Computed values

Formula & Space group & System & Theory & Remark & Relative energy vs. the P1 ordering with 75% heteroatomic pairs [meV per atom] \\
\hline
ordered Cs$_{2}$SeTe$_{0.5}$S$_{1.5}$ & Cc, monoclinic & P1 order with 38% unlike pairs & hybrid DFT (HSE06) & doubtful: a label or description may not fit the structure that was computed & -2.756 \\